[PBEsol] orthorhombic BaCaO6Ti2 [Imm2, No. 44]: ΔEf = -3.21 eV atom⁻¹
[WC] tetragonal Ge3SSe2 [I4/mmm, No. 139] (remark: doubtful: it includes the strain energy of another functional's geometry): ΔEf = -0.26 eV atom⁻¹
[PET-MAD-S 1.6+D3(BJ) (machine-learned potential)] orthorhombic AlAs8B7 [Imm2, No. 44]: ΔEf = 0.37 eV atom⁻¹
[LAK] hexagonal BNi4Y [P6/mmm, No. 191] (remark: doubtful: it includes the strain energy of another functional's geometry): ΔEf = -0.34 eV atom⁻¹
[LDA] rhombohedral Fe3RuSi4 [R3, No. 146]: ΔEf = -0.68 eV atom⁻¹
[rev-vdW-DF2] monoclinic NbS2Se2Sn [Cm, No. 8]: ΔEf = -0.54 eV atom⁻¹
[PBE] tetragonal Fe4Si2Zr [P42/mnm, No. 136]: ΔEf = -0.51 eV atom⁻¹
[LDA] tetragonal LuMgO4Sc [I4mm, No. 107]: ΔEf = -3.27 eV atom⁻¹